Calculated properties

the gas-phase ion-pair formation e⁻ + SH(OEt) → SH⁻ + OEt⁺ (rearranged) + e⁻ by CCSD(T)//ωB97X-D3(BJ) (remark: not checked against measurements) -> thermochemical threshold energy at 0 K 6.62 eV
amorphous In-Ga-Zn-O (In:Ga:Zn = 4:2:3), H atom (neighbours Zn at 1.66 Å (which has 4 O), In at 2.01 Å (4 O); nearest O at 2.61 and 2.62 Å) at interstitial H (charge -1; as H on metal; nearest metals Zn at 1.7 Å, In at 2.0 Å, Zn at 2.4 Å, Ga at 3.2 Å and In at 3.2 Å) by DFT-r2SCAN (remark: such values missed their lab check, which had only other elements; a learned potential made the glass; usually not the lowest form at this charge) -> quadrupole coupling C_Q of ²H 0.058 MHz, field-gradient asymmetry η 0.11